H interstitial in amorphous In-Zn-O (In:Zn = 1:1), 162-atom cell, configuration 5 | DD-PBE0 + transition-state theory with r2SCAN prefactors (remark: a learned potential made the glass; the activation energy is too high, to judge by measurements) | log10 of the diffusivity's Arrhenius prefactor in cm²/s (charge +1, 100 to 400 °C): -0.7
bare NiAl(110), O atom (bonded to W, and to Al of the surface) of intact adsorbed WOCl4, coverage 1.08 per nm² | PBEsol ΔSCF on r2SCAN+rVV10 geometries (remark: not checked against measurements; partly dissociated, with a bond stretched by over 18%) | core-level O 1s binding-energy shift (relative to O bonded to W in gaseous WOCl4, after adding the adsorbate-free surface's work function): -3.15 eV
a-SiO2 (4.1 OH/nm²), band of the C-C stretch of CH3 bonded to C (mixed with the C-C stretch of CH2 bonded to C and Si; one mode per cell) at the reacting site after the step O-H* + Si(nPr)(OMe)3 → O-Si(nPr)(OMe)2* + MeOH, 1.5 nm² surface cell | r2SCAN+rVV10 (remark: not checked against measurements; one small patch, and a learned potential made the glass; the product may have lower forms) | infrared intensity (per cell, field normal to the surface): 0.3 km/mol
interstitial H near the interface of amorphous La2O3 on amorphous SiO2, 3.5 Å into the amorphous SiO2 from interface 2, bonded to 1 O at charge +1, bonded to 1 Si at charge -1 | HSE06 (remark: one site in one model) | net spin moment (charge state +1): 0.00 μB | length of the H atom's shortest bond, to O (charge state +1): 0.967 Å | intrinsic atomic orbital (IAO) charge of the H atom (charge state +1): 0.40 e